[HSE] (10-11) Co6Nb2Ta5 surface in R-3m, rhombohedral, t_film = 8.4 Å: computed E_gap = 0.00 eV